We ran HSE on Cd on In's site in bixbyite In2O3 (Ia-3) (charge +1, spin 1, on the In site with 6 O at a mean 2.19 Å, about C2 symmetry, nucleus: In with 6 O at 2.13 to 2.22 Å, 4.33 Å from the atom with the most spin, mean of 2 alike) (remark: a lower, rearranged state exists; the isotropic part lacks core polarization) and found that its A$_{iso}$(¹¹⁵In) is -24.4 MHz and its anisotropic ¹¹⁵In hyperfine interaction constant b (A∥ = a + 2b) is 0.55 MHz.